Computed values

1. polar orthorhombic (Pca21) Hf0.5Zr0.5O2 with Ce on 6.25% of the cation sites, (001) film at +1% biaxial strain, one quasi-random Hf15Zr15Ce2O64 cell, uniform polarization reversal with oxygen crossing the cation planes, through Pbcm: GGA-PBEsol (remark: not checked against measurements) switching barrier 153.6 meV per formula unit, energy of the reversed state relative to the start, with the dopants left in place 0.1 meV per formula unit, spontaneous polarization (half the charge switched along c) 69.7 μC/cm²
2. polar orthorhombic (Pca21) HfO2 with Zr on 75% of the cation sites, stress-free, one quasi-random Zr24Hf8O64 cell, uniform polarization reversal through the tetragonal structure: r2SCAN+rVV10 (remark: not checked against measurements) switching barrier 51.6 meV per formula unit, energy of the reversed state relative to the start, with the dopants left in place 0.0 meV per formula unit, spontaneous polarization (half the charge switched along c) 53.7 μC/cm²
3. wurtzite GaN with Gd on 16.7% of the cation sites, (0001) film at 0% biaxial strain, one quasi-random Ga40Gd8N48 cell, uniform polarization reversal through the layered hexagonal structure: HSE06 on r2SCAN+rVV10 geometries (remark: not checked against measurements) switching barrier 458.5 meV per formula unit
4. polar o-Hf0.5Zr0.5O2 with 6.25% of the cations replaced by Gd and 1.56% of the O sites left vacant as compensation, (111) film at +3% biaxial strain, one quasi-random Hf15Zr15Gd2O63 cell, uniform polarization reversal with oxygen crossing the cation planes, through Pbcm: HSE06 on r2SCAN+rVV10 geometries (remark: not checked against measurements) switching barrier 192.9 meV per formula unit
5. Y-doped polar orthorhombic (Pca2_1) HfO2 with Y on 6.25% of cation sites, compensating vacancies on 1.56% and uncompensated vacancies on 3.12% of the O sites, stress-free, one quasi-random Hf30Y2O61 cell, lowest unconstrained path found for polarization reversal in 32 formula units: r²SCAN (remark: not checked against measurements; an electronic state is unsure; the saddle is unconfirmed; a path that begins at a vacancy wasn't tried) switching barrier 56.8 meV per formula unit
6. ferroelectric orthorhombic phase of ZrO2 with 12.5% Ge on cation sites, the dopants in a cluster of adjacent sites, stress-free, Zr28Ge4O64 cell, uniform polarization reversal through the tetragonal structure: r²SCAN (remark: not checked against measurements) switching barrier 24.1 meV per formula unit, energy of the reversed state relative to the start, with the dopants left in place -0.1 meV per formula unit, spontaneous polarization (half the charge switched along c) 34.5 μC/cm²
7. polar orthorhombic (Pca21) HfO2 with Y on 6.25% of the cation sites and F on 3.12% of the anion sites, stress-free, one quasi-random Hf30Y2O62F2 cell, uniform polarization reversal through the tetragonal structure: DFT-LDA (remark: not checked against measurements; the tetragonal structure is distorted) switching barrier 73.0 meV per formula unit, energy of the reversed state relative to the start, with the dopants left in place 11.3 meV per formula unit, spontaneous polarization (half the charge switched along c) 52.8 μC/cm²
8. polar o-HfO2 with 3.12% of the cations replaced by Ca and 1.56% of the O sites left vacant as compensation, (111) film at -3% biaxial strain, one quasi-random Hf31CaO63 cell, uniform polarization reversal through the tetragonal structure: GGA-PBEsol (remark: not checked against measurements; the tetragonal structure is no minimum here, so the path may pass by others) switching barrier 41.6 meV per formula unit, energy of the reversed state relative to the start, with the dopants left in place 25.0 meV per formula unit, spontaneous polarization (half the charge switched along c) 54.1 μC/cm²
9. Nb- and N-doped o-HfO2 (Pca2₁), Nb on 3.12% of cation sites and N on 1.56% of anion sites, stress-free, one quasi-random Hf31NbO63N cell, uniform polarization reversal with the polar and spacer layers swapping roles: r²SCAN (remark: not checked against measurements; another path to the same state is lower) switching barrier 60.0 meV per formula unit
10. HfO2 (polar orthorhombic, No. 29) doped with Lu and Ta on 6.25% and 6.25% of the cation sites respectively, stress-free, one quasi-random Hf28Lu2Ta2O64 cell, lowest unconstrained path found for polarization reversal in 32 formula units: HSE06 on r2SCAN+rVV10 geometries (remark: not checked against measurements) switching barrier 69.8 meV per formula unit
11. HfO2 in the polar orthorhombic Pca2₁ phase with Al on 6.25% of the cation sublattice, layered by filling adjacent cation planes ⊥ b in turn, and charge-compensating vacancies on 1.56% of O sites, stress-free, Hf30Al2O63 cell, uniform polarization reversal through the tetragonal structure: r²SCAN (remark: not checked against measurements) switching barrier 31.9 meV per formula unit, energy of the reversed state relative to the start, with the dopants left in place 16.9 meV per formula unit, spontaneous polarization (half the charge switched along c) 43.2 μC/cm²
12. Mg and Nb co-doped wurtzite GaN (8.33% and 4.17% of cation sites, respectively), stress-free, one quasi-random Ga42Mg4Nb2N48 cell, lowest unconstrained path found for polarization reversal in 48 formula units: HSE06 on r2SCAN+rVV10 geometries (remark: not checked against measurements) switching barrier 102.1 meV per formula unit
13. polar o-Hf0.5Zr0.5O2 with 6.25% of the cations replaced by La and 1.56% of the O sites left vacant as compensation, stress-free, one quasi-random Hf15Zr15La2O63 cell, uniform polarization reversal with oxygen crossing the cation planes, through Pbcm: HSE06 on r2SCAN+rVV10 geometries (remark: not checked against measurements) switching barrier 164.3 meV per formula unit
14. wurtzite Ga0.75Sc0.25N with 4.17% In on the cation sublattice, stress-free, one quasi-random Ga34Sc12In2N48 cell, lowest unconstrained path found for polarization reversal in 48 formula units: r2SCAN+rVV10 (remark: not checked against measurements) switching barrier 91.9 meV per formula unit
15. Ca and Zr co-doped wurtzite AlN (4.17% and 4.17% of cation sites, respectively), stress-free, one quasi-random Al44Ca2Zr2N48 cell, lowest unconstrained path found for polarization reversal in 48 formula units: HSE06 on r2SCAN+rVV10 geometries (remark: not checked against measurements) switching barrier 78.5 meV per formula unit
16. polar o-ZrO2 with 6.25% of the cations replaced by Gd and 1.56% of the O sites left vacant as compensation, (001) film at -2% biaxial strain, one quasi-random Zr30Gd2O63 cell, uniform polarization reversal through the tetragonal structure: r2SCAN+rVV10 (remark: not checked against measurements) switching barrier 30.9 meV per formula unit, energy of the reversed state relative to the start, with the dopants left in place 20.4 meV per formula unit, spontaneous polarization (half the charge switched along c) 52.3 μC/cm²